Relaxed structures from a DFT study of In on As's site near the interface of HfO2 on In-terminated InAs(001)

They can include metastable forms and reference structures, such as a clean host or a free molecule. Learned potentials proposed many of the starting structures, and made any amorphous part.

A periodic cell (As39H2Hf42In49O95, charge -2), relaxed in r2SCAN:
227
Lattice="12.2171 0 0 0 12.2171 0 -0.5656 0.4822 28.2393" pbc="T T T"
O 0.915 0.729 0.036
In 12.067 2.751 0.258
In 5.907 3.257 0.253
In 8.611 6.871 0.415
In 9.304 11.932 0.428
In 2.783 6.523 0.743
In 2.859 0.07 0.784
As 10.667 7.963 1.586
As 1.215 4.638 1.657
As 7.385 4.893 1.731
As 7.356 10.81 1.713
As 10.384 1.619 1.845
As 4.557 1.665 1.937
As 4.536 8.031 1.855
As 1.286 10.659 2.047
In 2.865 3.253 3.231
In 11.928 6.222 3.179
In 9.013 9.319 3.205
In 8.875 3.284 3.314
In 5.99 0.08 3.418
In 11.998 0.129 3.392
In 5.904 6.344 3.396
In 2.902 9.259 3.528
As 1.367 1.705 4.806
As 4.305 4.775 4.799
As 10.489 4.751 4.798
As 1.265 7.667 4.835
As 7.516 7.87 4.812
As 7.442 1.68 4.865
As 10.439 10.825 4.866
As 4.426 10.85 4.968
In 12.03 3.209 6.341
In 5.867 3.25 6.343
In 2.837 0.178 6.411
In 8.968 0.164 6.417
In 2.818 6.244 6.424
In 8.949 6.269 6.366
In 5.965 9.294 6.441
In 12.018 9.285 6.357
As 10.593 1.614 7.901
As 4.33 1.716 7.906
In 7.383 4.774 7.949
As 4.337 7.816 7.923
As 10.51 7.788 7.895
As 1.358 10.788 7.874
As 1.274 4.746 7.963
As 7.476 10.833 7.984
In 9.051 3.215 9.325
In 5.871 0.182 9.403
In -0.163 12.264 9.401
In 2.838 3.242 9.474
In 5.831 6.299 9.499
In 11.985 6.314 9.509
In 8.992 9.233 9.497
In 2.863 9.316 9.467
As 7.495 1.683 10.836
As 1.272 1.661 10.924
As 10.447 4.771 11.011
As 10.639 10.686 11
As 4.432 10.813 10.983
As 4.251 4.847 11.068
As 1.333 7.83 11.072
As 7.378 7.807 11.082
In 8.936 12.226 12.216
In 6.002 3.312 12.276
In 11.96 3.207 12.423
In 2.835 12.355 12.378
In 8.923 6.279 12.584
In 5.963 9.368 12.643
In 2.751 6.312 12.693
In -0.028 9.346 12.774
As 4.504 1.689 13.666
As 10.226 1.682 13.734
As 7.718 10.814 14.012
As 1.23 4.59 14.103
As 7.34 4.689 14.123
As 10.546 7.672 14.195
As 4.283 7.958 14.195
As 1.515 11.064 14.247
In 5.988 12.384 15.132
In 3.099 3.158 15.246
In 11.819 0.427 15.305
In 8.524 2.723 15.487
In 11.484 5.557 15.523
In 5.603 6.099 15.48
In 9.374 9.464 15.718
In 3.232 9.73 15.939
O 3.931 4.907 16.075
O 11.059 10.802 16.055
O 10.051 4.14 16.156
O 5.149 10.83 16.241
O 6.682 1.721 16.464
O 2.746 1.704 16.635
O -0.145 2.007 16.794
H 8.282 9.32 17.054
O 9.42 1.693 17.197
O 1.566 9.265 17.316
O 10.918 8.352 17.609
O 11.777 5.373 17.706
O 5.616 6.351 17.654
O 8.431 6.541 17.663
Hf -0.27 10.117 17.734
Hf 10.704 3.22 17.832
O 4.125 9.065 17.82
Hf 1.453 1.695 18.027
Hf 3.865 5.312 18.067
Hf 5.671 10.377 18.183
Hf 5.836 1.834 18.283
O 4.694 3.382 18.315
O 0.79 11.949 18.297
O 2.273 3.934 18.547
Hf 10.237 6.722 18.51
O 7.526 11.402 18.533
O 4.903 12.304 18.5
O 10.124 10.912 18.63
O 2.286 6.556 18.697
Hf 9.075 0.502 18.806
Hf 7.071 6.811 19
O 6.887 8.888 19.026
Hf 2.57 8.689 19.08
O 0.107 3.092 19.212
O 9.745 4.595 19.167
O 7.549 2.035 19.282
Hf 0.758 5.165 19.438
O 2.596 1.31 19.686
O 10.024 2.125 19.654
O 0.46 9.622 19.681
Hf 8.637 9.962 19.714
O 2.894 10.607 19.753
O 9.018 7.789 19.863
O 4.356 5.137 20.048
O 11.753 6.868 19.988
O 7.223 5.077 20.076
Hf 3.465 3.241 20.229
O 4.332 7.925 20.18
O 5.325 10.475 20.247
Hf 8.462 3.511 20.329
O 5.041 1.915 20.429
Hf 1.213 11.505 20.405
Hf 4.227 12.145 20.462
O 11.723 12.533 20.577
O 8.986 11.854 20.756
O 2.134 4.921 20.986
Hf 11.53 2.388 21.109
O 1.836 7.873 21.118
O 10.219 9.544 21.237
Hf -0.062 8.426 21.273
O -0.297 4.548 21.389
Hf 3.456 6.525 21.408
O 6.875 7.311 21.47
Hf 5.613 8.916 21.484
O 7.67 9.773 21.69
O 1.223 2.532 21.825
O 2.637 12.181 21.828
O 5.803 12.364 21.891
O 9.718 3.247 21.993
O 6.966 3.301 22.033
O 8.874 5.861 22.034
Hf 8.87 7.967 22.011
Hf 10.564 11.521 22.084
O 0.395 10.461 22.166
O 3.721 2.943 22.274
Hf 6.898 5.317 22.334
O 4.992 5.622 22.503
Hf 5.497 1.979 22.59
O 10.85 7.453 22.648
O 11.175 1.177 22.709
Hf 10.555 5.108 22.808
O 4.228 8.071 22.765
Hf 1.411 4.481 22.879
Hf 7.152 11.423 23.143
Hf 2.312 1.469 23.224
O 5.582 10.123 23.218
O 2.725 5.898 23.309
O 9.032 12.269 23.421
O 0.081 5.652 23.83
Hf 9.836 1.956 23.992
O 8.597 8.066 23.969
O 10.836 10.629 24.039
O 4.086 1.068 24.073
O 6.694 1.075 24.071
O 11.097 3.524 24.123
O 1.007 0.428 24.333
O 1.874 3.178 24.31
O 6.844 5.366 24.341
Hf 4.529 6.156 24.419
Hf 0.72 10.597 24.372
Hf 4.266 9.269 24.544
O 9.825 5.75 24.669
O 0.379 8.588 24.68
O 2.743 10.591 24.695
Hf 10.587 7.835 24.803
O 8.374 3.047 24.861
O 7.75 10.544 24.947
O 5.759 7.828 25.053
O 3.189 7.665 25.238
O 4.133 4.539 25.388
O 10.646 0.962 25.526
Hf 9.605 11.218 25.646
Hf 11.58 4.817 25.716
Hf 7.472 8.595 25.722
Hf 6.995 1.842 25.931
Hf 8.254 4.881 25.889
O 9.703 9.145 26.033
O 5.046 10.442 26.041
Hf 3.907 12.259 25.989
Hf 1.353 7.375 26.089
O 1.372 5.343 26.176
O 11.526 6.829 26.248
Hf 0.355 1.006 26.295
Hf 2.544 3.675 26.284
O 0.225 11.11 26.314
O 2.43 1.465 26.441
O 8.226 0.515 26.607
O 0.259 3.125 26.56
O 8.101 6.768 26.599
O 5.281 1.255 26.675
O 10.014 4.348 26.943
O 6.904 3.651 26.958
H 2.907 6.732 27.378
O 6.92 8.893 27.65
O 10.084 11.2 27.649
O 1.026 8.461 27.719
O 3.472 11.494 27.828
O 3.402 4.082 27.962
In -0.419 10.006 28.175
In 5.165 10.102 28.207

A periodic cell (As39H2Hf42In49O95, charge -1, net moment 1 μB), relaxed in r2SCAN:
227
Lattice="12.2171 0 0 0 12.2171 0 -0.5656 0.4822 28.2393" pbc="T T T"
O 0.895 0.727 0.037
In 12.043 2.751 0.243
In 5.907 3.252 0.237
In 8.619 6.871 0.409
In 9.299 11.905 0.435
In 2.796 6.509 0.737
In 2.859 0.082 0.752
As 1.222 4.626 1.649
As 10.672 7.964 1.589
As 7.387 4.888 1.72
As 7.362 10.772 1.737
As 10.376 1.608 1.839
As 4.563 1.655 1.927
As 4.547 8.018 1.858
As 1.301 10.663 2.036
In 2.87 3.238 3.216
In 11.95 6.226 3.158
In 9.02 9.285 3.231
In 8.868 3.276 3.291
In 5.982 0.059 3.406
In 12 0.122 3.369
In 5.914 6.329 3.389
In 2.909 9.254 3.512
As 1.373 1.687 4.796
As 7.435 1.669 4.847
As 10.516 4.73 4.76
As 4.31 4.761 4.795
As 1.281 7.663 4.834
As 7.535 7.811 4.852
As 10.447 10.827 4.865
As 4.438 10.821 4.974
In 5.847 3.208 6.322
In 12.057 3.217 6.313
In 12.03 9.287 6.339
In 2.837 0.155 6.393
In 8.952 0.158 6.397
In 2.834 6.236 6.417
In 9.039 6.217 6.372
In 5.984 9.271 6.444
As 4.308 1.705 7.897
As 10.56 1.662 7.869
In 7.343 4.78 7.917
As 4.392 7.76 7.941
As 10.523 7.802 7.892
As 1.357 10.784 7.878
As 1.278 4.751 7.954
As 7.476 10.834 7.981
In 5.856 0.176 9.38
In 9.115 3.226 9.432
In -0.181 12.288 9.39
In 2.828 3.241 9.464
In 12.016 6.344 9.491
In 8.995 9.241 9.49
In 2.89 9.301 9.463
In 5.843 6.264 9.621
As 7.45 1.725 10.815
As 1.26 1.669 10.916
As 10.464 4.838 11.025
As 10.627 10.709 10.986
As 4.43 10.823 10.981
As 4.208 4.832 11.102
As 7.39 7.832 11.101
As 1.336 7.852 11.074
In 8.927 12.259 12.198
In 5.975 3.326 12.315
In 11.952 3.204 12.427
In 2.82 12.359 12.376
In 8.907 6.306 12.624
In 2.734 6.341 12.717
In 5.958 9.396 12.657
In -0.033 9.376 12.773
As 4.492 1.68 13.675
As 10.212 1.697 13.734
As 7.73 10.834 14
As 1.221 4.596 14.097
As 7.334 4.699 14.138
As 10.563 7.681 14.196
As 4.283 7.973 14.2
As 1.506 11.078 14.25
In 5.991 12.384 15.138
In 11.807 0.44 15.312
In 3.095 3.166 15.252
In 8.514 2.727 15.503
In 11.483 5.558 15.532
In 5.595 6.112 15.493
In 9.396 9.447 15.746
In 3.226 9.739 15.949
O 3.92 4.918 16.07
O 11.059 10.811 16.054
O 10.044 4.145 16.155
O 5.147 10.83 16.236
O 6.681 1.729 16.46
O 2.734 1.707 16.628
O -0.149 2.015 16.789
H 8.206 9.326 16.991
O 9.421 1.694 17.195
O 1.561 9.266 17.314
O 10.891 8.363 17.586
O 11.774 5.378 17.703
O 5.611 6.354 17.656
O 8.425 6.545 17.663
Hf -0.27 10.125 17.739
Hf 10.7 3.226 17.837
O 4.124 9.068 17.819
Hf 1.448 1.699 18.028
Hf 3.859 5.313 18.072
Hf 5.674 10.378 18.183
Hf 5.834 1.837 18.287
O 4.687 3.381 18.308
O 0.783 11.952 18.291
O 2.269 3.935 18.548
Hf 10.231 6.728 18.509
O 7.525 11.406 18.534
O 4.903 12.305 18.496
O 10.116 10.907 18.625
O 2.283 6.557 18.697
Hf 9.075 0.503 18.809
Hf 7.068 6.813 19.005
O 6.89 8.892 19.025
Hf 2.57 8.69 19.084
O 0.104 3.095 19.209
O 9.742 4.602 19.165
O 7.55 2.039 19.28
Hf 0.756 5.169 19.442
O 2.593 1.308 19.683
O 10.023 2.131 19.652
O 0.457 9.624 19.679
Hf 8.633 9.967 19.724
O 2.891 10.609 19.75
O 9.017 7.791 19.864
O 4.353 5.135 20.049
O 11.751 6.876 19.98
O 7.221 5.078 20.077
Hf 3.461 3.239 20.232
O 4.331 7.924 20.178
O 5.324 10.475 20.245
Hf 8.462 3.514 20.331
O 5.04 1.917 20.425
Hf 1.213 11.508 20.407
Hf 4.227 12.146 20.46
O 11.72 12.534 20.572
O 8.986 11.857 20.756
O 2.132 4.924 20.988
Hf 11.531 2.387 21.109
O 1.835 7.874 21.116
O 10.218 9.545 21.24
Hf -0.063 8.428 21.275
O -0.298 4.55 21.387
Hf 3.455 6.525 21.411
O 6.874 7.311 21.468
Hf 5.612 8.917 21.485
O 7.669 9.773 21.693
O 1.226 2.534 21.821
O 2.638 12.181 21.827
O 5.802 12.366 21.891
O 9.72 3.245 21.994
O 6.967 3.3 22.033
O 8.874 5.859 22.033
Hf 8.871 7.965 22.012
Hf 10.565 11.521 22.087
O 0.396 10.463 22.165
O 3.722 2.941 22.275
Hf 6.897 5.317 22.335
O 4.992 5.623 22.507
Hf 5.499 1.98 22.593
O 10.85 7.451 22.647
O 11.183 1.175 22.71
Hf 10.556 5.108 22.807
O 4.225 8.073 22.764
Hf 1.412 4.481 22.882
Hf 7.151 11.424 23.145
Hf 2.313 1.469 23.223
O 5.581 10.124 23.217
O 2.725 5.896 23.312
O 9.033 12.271 23.419
O 0.082 5.654 23.83
Hf 9.839 1.956 23.988
O 8.598 8.062 23.97
O 10.838 10.632 24.04
O 4.083 1.068 24.079
O 6.692 1.073 24.075
O 11.103 3.522 24.12
O 1.012 0.429 24.339
O 1.878 3.175 24.314
O 6.849 5.36 24.343
Hf 4.527 6.153 24.423
Hf 0.723 10.597 24.372
Hf 4.266 9.268 24.543
O 9.827 5.746 24.672
O 0.38 8.589 24.682
O 2.745 10.592 24.698
Hf 10.588 7.832 24.803
O 8.38 3.04 24.867
O 7.752 10.542 24.946
O 5.76 7.825 25.051
O 3.19 7.665 25.239
O 4.135 4.538 25.398
O 10.642 0.96 25.527
Hf 9.606 11.215 25.647
Hf 11.585 4.816 25.713
Hf 7.473 8.593 25.718
Hf 6.999 1.835 25.936
Hf 8.254 4.879 25.885
O 9.704 9.143 26.033
O 5.052 10.441 26.039
Hf 3.911 12.256 25.988
Hf 1.355 7.375 26.088
O 1.376 5.343 26.176
O 11.528 6.827 26.249
Hf 0.349 1.006 26.294
Hf 2.543 3.673 26.288
O 0.228 11.109 26.315
O 2.43 1.456 26.466
O 8.221 0.503 26.62
O 0.264 3.125 26.559
O 8.103 6.765 26.599
O 5.282 1.258 26.679
O 10.023 4.343 26.948
O 6.908 3.647 26.959
H 2.919 6.73 27.373
O 6.924 8.891 27.65
O 1.032 8.454 27.725
O 10.089 11.19 27.652
O 3.484 11.484 27.831
O 3.396 4.08 27.972
In -0.408 10.006 28.168
In 5.169 10.096 28.203

A periodic cell (As39H2Hf42In49O95, charge +4), relaxed in r2SCAN:
227
Lattice="12.2171 0 0 0 12.2171 0 -0.5656 0.4822 28.2393" pbc="T T T"
O 0.817 0.75 0.033
In 5.85 3.162 0.051
In 11.975 2.753 0.178
In 8.622 6.883 0.382
In 9.308 11.903 0.425
In 2.859 0.161 0.63
In 2.779 6.541 0.731
As 1.191 4.642 1.632
As 7.321 4.864 1.595
As 10.669 7.964 1.591
As 10.366 1.619 1.848
As 7.375 10.769 1.76
As 4.578 1.669 1.901
As 4.539 8.053 1.861
As 1.327 10.718 1.97
In 2.868 3.246 3.111
In 8.812 3.327 3.134
In 11.928 6.225 3.136
In 9.043 9.297 3.2
In 12.019 0.132 3.307
In 5.921 6.31 3.255
In 5.98 0.075 3.366
In 2.884 9.299 3.457
As 1.377 1.727 4.76
As 7.517 1.697 4.83
As 10.463 4.659 4.754
As 4.274 4.847 4.754
As 1.265 7.69 4.801
As 7.451 7.82 4.814
As 10.457 10.848 4.841
As 4.448 10.841 4.952
In 5.554 2.947 5.914
In 9.289 6.533 6.067
In 2.798 0.138 6.294
In 12.079 3.221 6.296
In 12.038 9.318 6.293
In 8.954 0.111 6.392
In 2.753 6.25 6.393
In 5.982 9.324 6.425
As 10.584 1.629 7.819
As 1.253 4.758 7.943
As 4.352 7.794 7.852
As 10.537 7.815 7.937
As 1.368 10.798 7.864
As 4.34 1.731 7.95
As 7.487 10.823 7.98
In 6.343 3.703 8.926
In -0.165 12.27 9.398
In 5.857 12.285 9.416
In 2.721 3.247 9.487
In -0.175 6.331 9.513
In 2.858 9.304 9.467
In 9 9.272 9.503
In 9.402 2.972 9.659
In 5.619 6.586 9.736
As 7.389 1.77 10.831
As 1.238 1.654 10.938
As 10.435 4.881 11.036
As 10.653 10.693 10.98
As 4.376 10.812 10.994
As 4.231 4.808 11.067
As 7.442 7.813 11.093
As 1.325 7.856 11.078
In 8.961 12.181 12.275
In 2.792 12.358 12.429
In 11.941 3.203 12.462
In 5.969 3.372 12.476
In 8.879 6.288 12.724
In 5.929 9.404 12.66
In 2.699 6.389 12.788
In -0.018 9.386 12.837
As 4.48 1.67 13.691
As 10.178 1.713 13.73
As 7.718 10.77 14.001
As 1.249 4.566 14.094
As 7.345 4.726 14.232
As 10.594 7.65 14.191
As 4.279 7.992 14.2
As 1.478 11.1 14.29
In 6.002 12.364 15.144
In 3.139 3.172 15.319
In 11.74 0.45 15.374
In 5.585 6.162 15.545
In 8.512 2.704 15.565
In 11.508 5.535 15.557
In 9.518 9.273 15.95
In 3.219 9.765 15.997
O 11.081 10.776 16.048
O 10.057 4.125 16.137
O 3.909 4.959 16.064
O 5.137 10.822 16.218
O 6.698 1.719 16.432
O 2.756 1.681 16.628
O -0.119 2.034 16.765
H 8.042 9.351 16.823
O 9.473 1.659 17.178
O 1.569 9.259 17.318
O 10.855 8.363 17.542
O 11.785 5.367 17.692
O 5.615 6.368 17.665
O 8.433 6.565 17.652
O 4.137 9.06 17.818
Hf -0.229 10.156 17.771
Hf 10.719 3.227 17.851
Hf 1.465 1.698 18.034
Hf 3.865 5.319 18.099
Hf 5.692 10.374 18.188
Hf 5.841 1.84 18.29
O 4.696 3.383 18.275
O 0.779 11.952 18.266
Hf 10.228 6.707 18.529
O 7.539 11.407 18.526
O 4.92 12.302 18.485
O 2.282 3.932 18.551
O 10.114 10.877 18.611
O 2.288 6.554 18.706
Hf 9.089 0.493 18.817
Hf 7.082 6.823 19.016
O 6.92 8.899 19.007
Hf 2.589 8.682 19.108
O 0.121 3.088 19.2
O 9.753 4.614 19.152
O 7.572 2.047 19.251
Hf 0.774 5.172 19.455
O 10.036 2.142 19.64
O 2.598 1.295 19.684
O 0.468 9.623 19.686
Hf 8.636 9.969 19.748
O 2.896 10.615 19.74
O 9.027 7.783 19.869
O 11.764 6.883 19.967
O 4.367 5.124 20.059
O 7.237 5.081 20.076
Hf 3.468 3.232 20.241
O 4.338 7.919 20.185
O 5.335 10.465 20.236
Hf 8.47 3.512 20.33
O 5.057 1.92 20.403
Hf 1.232 11.509 20.436
Hf 4.243 12.142 20.451
O 11.731 12.529 20.554
O 8.999 11.861 20.752
O 2.146 4.926 21
Hf 11.55 2.379 21.106
O 1.846 7.872 21.124
O 10.228 9.544 21.245
Hf -0.055 8.422 21.282
O -0.286 4.55 21.377
Hf 3.466 6.523 21.435
O 6.878 7.312 21.461
Hf 5.615 8.917 21.498
O 7.675 9.773 21.701
O 1.246 2.537 21.818
O 2.662 12.172 21.836
O 5.813 12.37 21.884
O 9.735 3.237 21.991
O 6.986 3.297 22.024
O 8.88 5.858 22.042
Hf 8.878 7.96 22.019
Hf 10.576 11.519 22.089
O 0.414 10.47 22.17
O 3.742 2.924 22.275
Hf 6.901 5.317 22.324
O 5 5.624 22.531
Hf 5.522 1.981 22.587
O 10.857 7.448 22.647
O 11.211 1.167 22.708
Hf 10.572 5.112 22.798
O 4.226 8.08 22.778
Hf 1.422 4.478 22.892
Hf 7.161 11.421 23.136
Hf 2.331 1.466 23.217
O 5.587 10.13 23.22
O 2.741 5.884 23.341
O 9.043 12.275 23.414
O 0.095 5.663 23.826
Hf 9.849 1.969 23.956
O 8.608 8.066 23.98
O 10.851 10.633 24.041
O 4.09 1.077 24.107
O 6.694 1.067 24.082
O 11.125 3.527 24.113
O 1.908 3.169 24.325
O 6.864 5.364 24.346
O 1.03 0.445 24.355
Hf 0.744 10.607 24.363
Hf 4.54 6.157 24.451
Hf 4.273 9.281 24.545
O 9.84 5.746 24.675
O 0.394 8.601 24.681
O 2.756 10.606 24.727
Hf 10.6 7.845 24.803
O 8.398 3.039 24.873
O 7.767 10.546 24.942
O 5.768 7.84 25.061
O 3.208 7.674 25.264
O 10.627 0.971 25.522
O 4.157 4.571 25.495
Hf 9.613 11.218 25.632
Hf 11.599 4.833 25.701
Hf 7.484 8.605 25.705
Hf 7.023 1.839 25.921
Hf 8.261 4.899 25.852
O 9.723 9.154 26.044
O 5.083 10.486 26.029
Hf 3.948 12.289 25.987
Hf 1.361 7.394 26.075
O 1.385 5.365 26.175
O 11.537 6.841 26.249
Hf 0.321 1.013 26.273
Hf 2.52 3.685 26.289
O 0.225 11.123 26.313
O 8.207 0.492 26.643
O 2.423 1.425 26.555
O 0.286 3.142 26.55
O 8.114 6.778 26.599
O 5.269 1.373 26.709
O 6.932 3.66 26.945
O 10.05 4.339 26.963
H 2.943 6.718 27.403
O 1.033 8.464 27.735
O 6.93 8.916 27.661
O 10.09 11.187 27.663
O 3.55 11.501 27.856
O 3.301 4.032 28.037
In -0.4 10.021 28.119
In 5.185 10.11 28.17

A periodic cell (As39H2Hf42In49O95, charge +4), relaxed in r2SCAN:
227
Lattice="12.2171 0 0 0 12.2171 0 -0.5656 0.4822 28.2393" pbc="T T T"
O 0.813 0.738 0.034
In 5.843 3.132 0.052
In 11.974 2.743 0.182
In 8.602 6.864 0.382
In 9.298 11.894 0.42
In 2.849 0.147 0.637
In 2.778 6.52 0.721
As 1.203 4.62 1.635
As 7.306 4.846 1.596
As 10.657 7.949 1.577
As 10.353 1.608 1.844
As 7.357 10.775 1.76
As 4.566 1.656 1.908
As 4.529 8.035 1.859
As 1.314 10.699 1.97
In 2.87 3.231 3.143
In 8.79 3.303 3.138
In 11.922 6.208 3.109
In 9.028 9.288 3.175
In 12.009 0.121 3.3
In 5.897 6.285 3.257
In 5.961 0.067 3.388
In 2.875 9.283 3.454
As 10.477 4.636 4.729
As 1.367 1.693 4.76
As 7.484 1.709 4.847
As 4.295 4.817 4.787
As 1.255 7.655 4.794
As 7.428 7.828 4.794
As 10.426 10.837 4.83
As 4.411 10.829 4.957
In 5.543 2.926 6.029
In 9.248 6.489 6.002
In 12.045 9.324 6.237
In 2.801 0.149 6.343
In 12.089 3.208 6.287
In 8.946 0.128 6.382
In 2.756 6.23 6.394
In 5.973 9.335 6.417
As 10.592 1.625 7.811
As 4.346 7.799 7.847
As 4.278 1.697 7.939
As 1.251 4.747 7.946
As 10.495 7.778 7.948
As 1.329 10.774 7.859
As 7.46 10.85 7.968
In 8.421 5.845 8.993
In -0.178 12.263 9.404
In 5.835 12.358 9.386
In 2.768 3.246 9.465
In -0.134 6.324 9.541
In 2.838 9.309 9.459
In 9.007 9.374 9.504
In 9.285 2.917 9.601
In 5.477 6.567 9.793
As 7.359 1.749 10.816
As 1.251 1.654 10.913
As 10.415 4.841 11.025
As 10.638 10.731 11.027
As 4.38 10.822 10.957
As 4.199 4.773 11.108
As 7.442 7.8 11.064
As 1.322 7.872 11.097
In 8.864 12.25 12.208
In 5.978 3.346 12.41
In 2.803 12.36 12.421
In 11.959 3.125 12.5
In 5.875 9.457 12.699
In 8.877 6.277 12.768
In 2.713 6.351 12.752
In -0.026 9.396 12.851
As 4.493 1.669 13.687
As 10.162 1.675 13.736
As 7.743 10.761 13.975
As 1.234 4.568 14.087
As 7.316 4.696 14.212
As 10.6 7.648 14.202
As 4.261 7.972 14.195
As 1.486 11.105 14.289
In 6.013 12.35 15.135
In 3.135 3.163 15.303
In 11.74 0.44 15.381
In 5.58 6.148 15.539
In 8.511 2.701 15.562
In 11.505 5.522 15.561
In 9.514 9.264 15.96
In 3.218 9.76 15.995
O 11.079 10.765 16.047
O 10.047 4.123 16.142
O 3.895 4.954 16.056
O 5.14 10.813 16.212
O 6.699 1.706 16.429
O 2.744 1.68 16.619
O -0.126 2.03 16.768
H 8.03 9.354 16.814
O 9.469 1.652 17.178
O 1.565 9.253 17.315
O 10.849 8.356 17.544
O 11.78 5.359 17.694
O 5.609 6.357 17.659
O 8.426 6.559 17.65
O 4.133 9.054 17.814
Hf -0.231 10.15 17.772
Hf 10.713 3.219 17.853
Hf 1.461 1.698 18.032
Hf 3.858 5.308 18.093
Hf 5.689 10.368 18.184
Hf 5.837 1.831 18.285
O 4.692 3.375 18.269
O 0.774 11.947 18.264
O 2.276 3.922 18.549
Hf 10.221 6.698 18.53
O 7.534 11.401 18.525
O 4.913 12.294 18.481
O 10.107 10.869 18.608
O 2.283 6.545 18.704
Hf 9.084 0.486 18.816
Hf 7.074 6.815 19.013
O 6.917 8.891 19.003
Hf 2.585 8.675 19.106
O 7.567 2.04 19.249
O 0.114 3.083 19.201
O 9.747 4.608 19.154
Hf 0.768 5.165 19.456
O 10.03 2.135 19.64
O 2.594 1.288 19.682
O 0.463 9.615 19.685
Hf 8.631 9.962 19.747
O 2.891 10.607 19.738
O 9.021 7.774 19.869
O 11.758 6.875 19.967
O 4.362 5.117 20.053
O 7.231 5.074 20.074
Hf 3.465 3.224 20.238
O 4.333 7.912 20.182
O 5.331 10.458 20.233
Hf 8.463 3.504 20.33
O 5.054 1.913 20.4
Hf 1.227 11.503 20.434
Hf 4.239 12.135 20.448
O 11.725 12.521 20.553
O 8.994 11.853 20.75
O 2.142 4.916 20.998
Hf 11.544 2.372 21.106
O 1.84 7.864 21.121
O 10.222 9.535 21.244
Hf -0.06 8.415 21.282
O -0.291 4.543 21.377
Hf 3.461 6.515 21.432
O 6.871 7.304 21.46
Hf 5.609 8.91 21.496
O 7.669 9.765 21.7
O 1.239 2.527 21.818
O 2.657 12.165 21.834
O 5.807 12.362 21.882
O 9.73 3.23 21.99
O 6.979 3.289 22.023
O 8.874 5.85 22.041
Hf 8.872 7.952 22.019
Hf 10.57 11.511 22.088
O 0.409 10.463 22.169
O 3.736 2.915 22.272
Hf 6.895 5.31 22.324
O 4.993 5.615 22.528
Hf 5.516 1.972 22.585
O 10.851 7.44 22.646
O 11.204 1.159 22.707
Hf 10.566 5.104 22.798
O 4.221 8.071 22.776
Hf 1.416 4.47 22.89
Hf 7.155 11.413 23.136
Hf 2.325 1.458 23.216
O 5.579 10.123 23.218
O 2.733 5.878 23.337
O 9.036 12.266 23.414
O 0.089 5.655 23.827
Hf 9.843 1.96 23.957
O 8.601 8.057 23.979
O 10.845 10.625 24.039
O 4.084 1.07 24.107
O 6.687 1.058 24.08
O 11.118 3.519 24.113
O 1.901 3.161 24.322
O 6.857 5.355 24.345
O 1.022 0.436 24.353
Hf 4.533 6.15 24.448
Hf 0.738 10.599 24.362
Hf 4.267 9.274 24.545
O 9.833 5.737 24.674
O 0.387 8.593 24.679
O 2.75 10.6 24.726
Hf 10.594 7.836 24.801
O 8.391 3.03 24.872
O 7.76 10.536 24.94
O 5.761 7.833 25.061
O 3.2 7.667 25.258
O 10.621 0.961 25.522
O 4.148 4.563 25.488
Hf 9.606 11.208 25.629
Hf 11.591 4.823 25.702
Hf 7.478 8.596 25.705
Hf 7.016 1.831 25.918
Hf 8.255 4.888 25.853
O 9.716 9.145 26.042
O 5.076 10.479 26.03
Hf 3.941 12.283 25.988
Hf 1.355 7.383 26.071
O 1.377 5.354 26.175
O 11.53 6.832 26.247
Hf 0.315 1.004 26.273
Hf 2.515 3.675 26.287
O 0.219 11.113 26.312
O 8.198 0.482 26.638
O 2.416 1.417 26.551
O 0.278 3.131 26.55
O 8.104 6.768 26.598
O 5.261 1.371 26.712
O 6.927 3.651 26.945
O 10.043 4.331 26.964
H 2.94 6.71 27.391
O 1.028 8.45 27.733
O 6.919 8.905 27.662
O 10.081 11.177 27.661
O 3.541 11.493 27.855
O 3.299 4.02 28.033
In -0.407 10.008 28.113
In 5.177 10.101 28.173
